| Formula | Symmetry | Method | Lattice constant a [Å] | Lattice constant b [Å] | Lattice constant c [Å] | Density [g/cm³] | Mean distance to the nearest neighbour [Å] | Β of the conventional cell [°] |
|---|---|---|---|---|---|---|---|---|
| ordered In0.75Al0.25As | Cm | LDA | 13.87 | 4.185 | 7.243 | 5.385 | 2.518 | 100.0 |